crystal & space group & system & method & remark & result \\
\hline
MgZn$_{5}$O$_{6}$ & P$\bar{3}$m1 & Al substitutional on Zn (site 3 of 3), 20% Al doping & PBE & doubtful & lattice constant c 17.04 Å; change in volume per atom 9.137 % \\
PdNiSi2 & Pmn21 & neutral Ni vacancy, 32-atom cell, from the pure elements & vdW-DF & doubtful: it includes the strain energy of another functional's geometry & defect formation energy 1.4 eV \\
SrBi$_{3}$ & - & film, in (111) orientation,, ca. 12 Å thick, outermost bismuth exchanged for thallium & PBE+D3(BJ) & doubtful & density of states within about 0.2 eV of the Fermi level 0.367 states/eV per atom \\
InGaSb2 & P3m1 & (11-20) surface, 6.7 Å film & PBEsol & - & ionization energy 4.9 eV \\
cubic Ti$_{3}$Sb & - & - & PBE & doubtful: the average over energy may be far from the value at the Fermi level itself, and can even change the other way & density of states within about 0.4 eV of the Fermi level 1.518 states/eV per atom \\
Mo2STe3 & P3m1 & As substituting for Te (site 2 of 3), 1 in 12 & rev-vdW-DF2 & - & substitution energy 0.6 eV \\
CdSiAs2 & R3m & neutral Cd vacancy, 28-atom cell, from the pure elements & PBEsol & - & defect formation energy 0.3 eV \\
tetragonal Mo1 O6 Ru1 Sr2 & I4/m & (100) surface, 5.6 Å thick layer & MACE-MPA-0 (machine-learned potential) & - & surface energy 0.8 J/m2 \\